First-principles data

crystal & space group & case & functional & remark & result & experiment \\
\hline
tetragonal CoPd4Ni2Cu & P4mm & - & DFT-r2SCAN & without LO-TO splitting & highest optical phonon frequency at Γ 244 cm^-1 & - \\
triclinic C12H12Br2Cl2CuN2 & P-1 & +1.5% (001) biaxial strain & r²SCAN+D4 & - & maximum local spin moment 0.546 μ_B & - \\
orthorhombic C6H10N2O4 & Ibam & at 3 gigapascals & r²SCAN+D3(BJ) & without LO-TO splitting & highest optical phonon frequency at Γ 3251 cm^-1 & - \\
tetragonal Pb2Lu2O5 & P4/mmm & lattice fixed to that of Ba2Lu2O5 & DFT-HSE06 & - & mean nearest-neighbour (NN) spacing 2.313 angstrom; average Pb-site bond length (first coordination sphere) 3.021 angstrom & - \\
trigonal ScTi3Bi2P2 & P-3m1 & P3m1 ordering, 2% unlike pairs & DFT-r2SCAN & - & ρ 7.054 g cm⁻³; mean nearest-neighbour (NN) spacing 2.600 angstrom & - \\
rhombohedral In2Ga3As2Sb3 & R3m & +0.8% (0001) biaxial strain & GAM & - & cell volume per atom 31.9 Å^3/atom & - \\
cubic Cs2RbBiF6 & Fm-3m & - & PET-MAD-S 1.6 (machine-learned potential) & - & E_f -2.85 eV atom⁻¹ & - \\
orthorhombic Fe14CoCd & Cmmm & - & mBEEF & - & average DOS within approximately ±0.4 eV of the Fermi level 0.739 states/eV per atom; spin polarization near E_F -61.28 %; maximum local spin moment 2.756 μ_B & - \\
triclinic Hf3Au3Zn3Al2Ga & P-1 & - & DFT-r2SCAN & - & calculated E_g 0.00 eV & - \\
cubic Sr2ZrPdO6 & Fm-3m & - & DFT-HSE06 & - & calculated E_g 3.17 eV & - \\
hexagonal BaAu2Si & P63/mmc & lattice fixed to that of BaNi2Si & HISS & - & average DOS within approximately ±0.2 eV of the Fermi level 0.337 states/eV per atom & - \\
hexagonal Co5Al & P-62m & - & DFT (LDA) & - & cell volume per atom 10.4 Å^3/atom & - \\
trigonal Sn4Pb2STe5 & P3m1 & +3% [11-20] uniaxial strain & MACE-MPA-0 (machine-learned potential) & - & total energy per atom referenced to zero strain 2.475 meV atom⁻¹; uniaxial stress σ (positive in tension) 1.109 GPa & - \\
monoclinic Rb2AsGeH & P21/m & - & vdW-DF-cx & doubtful: it includes the strain energy of another functional's geometry & E_f -0.41 eV atom⁻¹ & - \\
ZrScTi2V2Ru2 & P-4m2 & - & DFT-PBEsol & - & average DOS within approximately ±0.4 eV of the Fermi level 0.987 states/eV per atom; maximum local spin moment 2.004 μ_B & - \\
tetragonal YAu4Ag2 & I4/mmm & (001)-plane biaxial strain: +2%, cell clamped out of plane & PET-MAD-S 1.6 (machine-learned potential) & - & total energy per atom referenced to zero strain 11.28 meV atom⁻¹; average in-plane normal stress (+ tensile, − compressive) 4.412 GPa & - \\
hexagonal molybdic anhydride & P63 & - & DFT-HSE06 & - & calculated E_g 3.52 eV & MoO3 (Pnma): optical gap 3.05 eV \\
trigonal Pb3Ag2Zn2P4 & P-3m1 & lattice fixed to that of Ca3Ag2Zn2P4 & DFT-HSE06 & - & calculated E_g 0.00 eV & - \\
COTe & R3m & +1% uniaxial strain along [11-20] & r²SCAN+D3(BJ) & doubtful & conduction-band effective mass 1.09 m₀ & - \\
monoclinic Lu2ZnPtO6 & C2/m & lattice fixed to that of La2ZnPtO6 & DFT-HSE06 & - & calculated minimum direct band gap 3.211 eV; m_h* (harmonic average over directions) 1.640 m₀ & - \\
hexagonal Hf3Zr3PtSb2 & P-62m & - & DFT-r2SCAN & - & cell volume per atom 21.6 Å^3/atom & - \\
Ca3CePd4 & P4/mmm & - & DFT-r2SCAN & - & average DOS within approximately ±0.2 eV of the Fermi level 0.789 states/eV per atom; spin polarization near E_F 53.01 %; maximum local spin moment 0.872 μ_B & - \\
monoclinic Ag2CaCl4 & C2/m & - & GFN1-xTB (tight binding) & doubtful: it relaxed to a cell whose proportions differ from the given one's by over 8% & speed of sound (shear waves, polycrystal) 1.496 km/s; Debye temperature from elastic wave velocities 175.0 K & - \\
orthorhombic Co2NiPtAl4 & Pmm2 & - & DFT-r2SCAN & doubtful & incompressibility 181 GPa & - \\